Simulation summary

PBEsol on r²SCAN+rVV10 geometries predicts that a free-standing (-111) film of 6 cation layers cut from monoclinic (P21/c) HfO2 (with 2 H2O taken up on each face, doped with 2 N for O and 1 O vacancy per 44 Å² cell, dopants in the second cation layer) (remark: not checked against measurements; sensitive to the arrangement of H) has a change on doping in the vacuum-level step (face near the dopants minus far face) of 0.29 eV.

RPBE//rev-vdW-DF2 predicts that the splitting of surface-bound CH₃CH(CH₃)OH into surface-bound CH₃CH(CH₂)OH and one hydrogen adatom on iridium (111) precovered with methylcyclopentadienyl at an areal density of 1.9 nm⁻² (cell cross-section 1.61 nm^2) (remark: any barrier to entering the layer is left out) has an energy of the transition state relative to the gas-phase reactant of 1.63 eV.

HSE06 predicts that a La–C defect pair (LaAl–CAl) in corundum (Al₂O₃) (charge 0, spin 1/2, about C1 symmetry, nucleus: O with 1 C at 1.34 Å, 2 Al at 1.90 to 2.10 Å and 1 La at 2.19 Å, 1.34 Å from the atom with the most spin) has a principal ¹⁷O hyperfine value (smallest in size) of -22.8 MHz, a principal ¹⁷O hyperfine value (middle in size) of -23.9 MHz, a principal ¹⁷O hyperfine value (largest in size) of -64.3 MHz and a core-polarization part of the isotropic ¹⁷O hyperfine coupling of 8.59 MHz.

optB88-vdW//rev-vdW-DF2 gives Si(CH₃)₃(OC(CH₃)(CHC(CH₃)(O)))* → acac* + Si(CH₃)₃* on Cu(111) (acac: acetylacetonate) (remark: not checked against measurements) a reaction energy (each species adsorbed separately) of 0.63 eV.

r²SCAN+rVV10 gives the band of the bend of NH bonded to three Mo (2 modes per cell) at the reacting site after the step NH2* → NH* + H* (earlier: NH2 is adsorbed alone) on clean (110) surface of molybdenum (supercell cross-section 1.1 nm²) (remark: not checked against measurements; the product may have lower forms) an infrared intensity (per cell, field normal to the surface) of 0.4 km/mol.

HISS gives Ge_Ga near the a-Al₂O₃/a-InGa₃Zn₂O₈ interface (0.6 Å from interface 1 in a-InGa₃Zn₂O₈, coordinated by 4 O) (remark: one site in one model; a metastable level in HSE06; the glass itself may hold the carrier; the same calculation in HSE06 missed its lab check) a transition level above valence band of amorphous InGa3Zn2O8 (0/-1) of 3.45 eV.

r²SCAN predicts that an In atom (bonded to 5 O; 3.19 Å from the defect) at interstitial H (charge -1; as a hydroxyl; nearest metals Ga at 2.3 Å, Zn at 2.6 Å, In at 2.7 Å, Ga at 2.7 Å and Ga at 3.0 Å) in amorphous In-Ga-Zn-O (In:Ga:Zn = 3:2:1) (remark: such values missed their lab check, which had only other elements; a learned potential made the glass; it may ionize in a larger cell; metals trap two of the electrons, and in HSE06 such forms are almost never as stable as charge +1) has a quadrupole coupling C_Q of ¹¹⁵In of -131 MHz and a field-gradient asymmetry η of 0.76.

r²SCAN+rVV10 gives the etch step (*O)2Si(OH)2 + H2O(g) + H2O(g) → (*O)Si(OH)3 + *OH + H2O(g) (H2O breaking the Si-O back bond, with a second H2O as the proton's relay; once the site has reacted with 1 H2O) on α-quartz SiO₂ (101̄0) slab, vicinal silanol coverage 7.6 nm⁻² (supercell cross-section 1.31 nm²) (remark: not checked against measurements; a better way to the gas may need less) a desorption energy of the gaseous product of 0.55 eV.